With r²SCAN, we obtain for Sr₄Zn₂In [#166] an elastic stiffness constant C11 of 39.6 GPa, an elastic stiffness constant C12 of 18.5 GPa, an elastic stiffness constant C13 of 8.8 GPa, an elastic stiffness constant C33 of 39.6 GPa, an elastic stiffness constant C44 of 14.6 GPa and an elastic stiffness constant C14 of -0.9 GPa.
Calculations on Ca₅Au₂Ga [#140] with r²SCAN yield an elastic stiffness constant C11 of 59.6 GPa, an elastic stiffness constant C12 of 31.8 GPa, an elastic stiffness constant C13 of 28.8 GPa, an elastic stiffness constant C33 of 49.9 GPa, an elastic stiffness constant C44 of 18.6 GPa and an elastic stiffness constant C66 of 25.7 GPa.